Computed values

TaNb4W4 (I4/mmm) by r2SCAN → lightness in the CIE L*a*b* color space 80, CIELAB a* 1, yellowness (b*) 2, CIE 1976 a,b chroma 2
AlHfPt2 (P63/mmc) by r2SCAN → average QTAIM atomic volume of Hf 12.9 Å^3, average QTAIM atomic volume of Pt 24.4 Å^3, average QTAIM atomic volume of Al 6.0 Å^3
Sc4Ga2O (I4/mmm) by r2SCAN → Im ε_inter at ħω = 3 eV 11, Im ε_inter at ħω = 5 eV 8.3
Br5CdLiRb2 (Cmc21) by r2SCAN+rVV10 shifted to the HSE06 gap → refractive index in the long-wavelength limit 1.76, ε∞ 3.10, n(589 nm) 1.80, long-wavelength birefringence 0.029, birefringence at 589 nm 0.032, V-number 31
CoFe2O12P3 (R-3c) by r2SCAN+U → EFG Vzz (P) 1.96 ×10²¹ V/m², EFG asymmetry parameter η at the P site 0.41
Ni3V2O8 (Cmce) by r2SCAN+U shifted to the HSE06 gap → refractive index in the long-wavelength limit 2.23, ε∞ 4.97, n(589 nm) 2.32, long-wavelength birefringence 0.035, birefringence at 589 nm 0.032, V-number 19
CrInO3 (R-3) by r2SCAN + spin-orbit coupling → orbital magnetic moment of chromium with spins along c -0.028 Bohr magnetons, orbital moment of Cr for a-axis magnetisation -0.026 Bohr magnetons
O12PuTa4 (I4/mmm) by r2SCAN → me* (∥ ab) 30 m_0, c-axis electron effective mass 32 m_0
NiZn6 (Cmcm) by r2SCAN → average Bader charge of Ni -0.53 e, average Bader charge of Zn 0.09 e
AlCo2Ir2V2Zn (P-4m2) by r2SCAN → Im ε_inter at ħω = 0.5 eV 20, Im ε_inter at ħω = 0.75 eV 26, Im ε_inter at ħω = 1 eV 33, Im ε_inter at ħω = 1.25 eV 30, Im ε_inter at ħω = 1.5 eV 23, Im ε_inter at ħω = 2 eV 28
Pd3CuAl4 (P4/mmm) by r2SCAN → formation energy from the elements -0.73 eV per atom
As4SSc5 (I4/m) by r2SCAN → C11 199 GPa, C12 47.9 GPa, C13 35.1 GPa, C33 215 GPa, C44 52.9 GPa, C66 65.4 GPa